{"formula": "VCoSi", "sg": "No. 216", "case": "+0.8% biaxial strain in the (001) plane", "xc": "PBEsol+DMFT", "largest paramagnetic-state d-shell local moment at long times [μB]": 0.079, "maximum equal-time d-shell moment [μB]": 1.831}
{"formula": "VGaRu₂", "sg": "No. 123", "xc": "PBEsol+DMFT", "largest paramagnetic-state d-shell local moment at long times [μB]": 0.125, "maximum equal-time d-shell moment [μB]": 1.759, "ratio of the quasiparticle effective mass to the band mass": 1.214}
{"formula": "MnSn", "sg": "No. 198", "case": "on the lattice of MnGe", "xc": "PBEsol+DMFT", "largest paramagnetic-state d-shell local moment at long times [μB]": 1.328, "maximum equal-time d-shell moment [μB]": 2.275, "ratio of the quasiparticle effective mass to the band mass": 2.794}
{"formula": "Mn₂Au₃Cu", "sg": "No. 123", "xc": "PBEsol+DMFT", "largest paramagnetic-state d-shell local moment at long times [μB]": 3.727, "maximum equal-time d-shell moment [μB]": 3.829}
{"formula": "FeIr₇", "sg": "No. 225", "xc": "PBEsol+DMFT", "remark": "not the ground state", "largest paramagnetic-state d-shell local moment at long times [μB]": 1.616, "maximum equal-time d-shell moment [μB]": 2.344, "ratio of the quasiparticle effective mass to the band mass": 1.567}
{"formula": "CaRu₂Ge₂", "sg": "No. 139", "xc": "PBEsol+DMFT", "largest paramagnetic-state d-shell local moment at long times [μB]": 0.075, "maximum equal-time d-shell moment [μB]": 1.435, "ratio of the quasiparticle effective mass to the band mass": 1.132}
{"formula": "Co₄Pd", "sg": "No. 12", "xc": "PBEsol+DMFT", "largest paramagnetic-state d-shell local moment at long times [μB]": 1.119, "maximum equal-time d-shell moment [μB]": 1.720, "ratio of the quasiparticle effective mass to the band mass": 2.715}
{"formula": "RuGa₂", "sg": "No. 70", "xc": "PBEsol+DMFT", "largest paramagnetic-state d-shell local moment at long times [μB]": 0.046, "maximum equal-time d-shell moment [μB]": 1.460}
{"formula": "BaRh₂GeAs", "sg": "No. 107", "case": "+1.5% biaxial strain in the (001) plane", "xc": "PBEsol+DMFT", "largest paramagnetic-state d-shell local moment at long times [μB]": 0.065, "maximum equal-time d-shell moment [μB]": 1.191, "ratio of the quasiparticle effective mass to the band mass": 1.063}
{"formula": "ScHfRu₂", "sg": "No. 71", "xc": "PBEsol+DMFT", "largest paramagnetic-state d-shell local moment at long times [μB]": 0.000, "maximum equal-time d-shell moment [μB]": 1.431, "ratio of the quasiparticle effective mass to the band mass": 1.058}
{"formula": "V₂CuRuNi₂Ga₂", "sg": "No. 21", "xc": "PBEsol+DMFT", "largest paramagnetic-state d-shell local moment at long times [μB]": 0.466, "maximum equal-time d-shell moment [μB]": 1.923, "ratio of the quasiparticle effective mass to the band mass": 1.435}
{"formula": "D019 Fe₃Sn", "case": "-2.4% biaxial strain in the (0001) plane", "xc": "PBEsol+DMFT", "largest paramagnetic-state d-shell local moment at long times [μB]": 1.800, "maximum equal-time d-shell moment [μB]": 2.329, "ratio of the quasiparticle effective mass to the band mass": 4.786}
{"formula": "Sc₂CrMn₂Fe", "sg": "No. 12", "xc": "PBEsol+DMFT", "largest paramagnetic-state d-shell local moment at long times [μB]": 2.067, "maximum equal-time d-shell moment [μB]": 2.831}
{"formula": "Ti₃In", "sg": "No. 139", "case": "-1% uniaxial strain along [001]", "xc": "PBEsol+DMFT", "largest paramagnetic-state d-shell local moment at long times [μB]": 0.234, "maximum equal-time d-shell moment [μB]": 1.684, "ratio of the quasiparticle effective mass to the band mass": 1.267}
{"formula": "Ti₃Sn", "sg": "No. 221", "xc": "PBEsol+DMFT", "largest paramagnetic-state d-shell local moment at long times [μB]": 0.375, "maximum equal-time d-shell moment [μB]": 1.700, "ratio of the quasiparticle effective mass to the band mass": 1.348}
{"formula": "YTiAl₄", "sg": "No. 216", "case": "on the lattice of YScAl4", "xc": "PBEsol+DMFT", "largest paramagnetic-state d-shell local moment at long times [μB]": 0.332, "maximum equal-time d-shell moment [μB]": 1.695, "ratio of the quasiparticle effective mass to the band mass": 1.223}
{"formula": "NbWC", "sg": "No. 156", "xc": "PBEsol+DMFT", "largest paramagnetic-state d-shell local moment at long times [μB]": 0.000, "maximum equal-time d-shell moment [μB]": 1.681, "ratio of the quasiparticle effective mass to the band mass": 1.036}
{"formula": "BaNi₄O₈", "sg": "No. 166", "xc": "PBEsol+DMFT", "largest paramagnetic-state d-shell local moment at long times [μB]": 1.729, "maximum equal-time d-shell moment [μB]": 1.809}
{"formula": "Hf₃ZrNb₂N₆", "sg": "No. 187", "xc": "PBEsol+DMFT", "largest paramagnetic-state d-shell local moment at long times [μB]": 0.000, "maximum equal-time d-shell moment [μB]": 1.576, "ratio of the quasiparticle effective mass to the band mass": 1.018}
{"formula": "PrRuSi", "sg": "P4/nmm", "xc": "PBEsol+DMFT", "largest paramagnetic-state d-shell local moment at long times [μB]": 0.000, "maximum equal-time d-shell moment [μB]": 1.450, "ratio of the quasiparticle effective mass to the band mass": 1.046}
{"formula": "corundum-type Mn2O3", "sg": "R-3c", "xc": "PBEsol+DMFT", "largest paramagnetic-state d-shell local moment at long times [μB]": 3.872, "maximum equal-time d-shell moment [μB]": 3.997}
{"formula": "VPt", "sg": "No. 221", "case": "on the lattice of VRu", "xc": "PBEsol+DMFT", "largest paramagnetic-state d-shell local moment at long times [μB]": 1.107, "maximum equal-time d-shell moment [μB]": 2.159, "ratio of the quasiparticle effective mass to the band mass": 1.880}
{"formula": "Nb2S", "sg": "P4/nmm", "case": "+3% uniaxial strain along [110]", "xc": "PBEsol+DMFT", "largest paramagnetic-state d-shell local moment at long times [μB]": 0.104, "maximum equal-time d-shell moment [μB]": 1.712, "ratio of the quasiparticle effective mass to the band mass": 1.116}
{"formula": "Sr₂Fe₂OS₂Cl₂", "sg": "No. 139", "case": "+2% uniaxial strain along [001]", "xc": "PBEsol+DMFT", "largest paramagnetic-state d-shell local moment at long times [μB]": 3.831, "maximum equal-time d-shell moment [μB]": 3.855}